Computed values

| crystal | system | method | remark | adsorption energy E_ad (more negative means stronger binding) [eV] |
|---|---|---|---|---|
| clean GaAs(001)-c(4×4)α surface | reaction GaCH3(g) → GaCH3* (adsorption of a growth species), periodic surface cell, 1.28 nm² | RPBE//r2SCAN+rVV10 | not checked against measurements; a bond of the slab itself opens | -1.48 |